Calculated properties

r²SCAN+rVV10, with independent particles run on Co3Te8 (space group R-3) finished: extinction coefficient κ of the film at a wavelength of 365 nm = 3.30, film refractive index at 365 nm = 2.80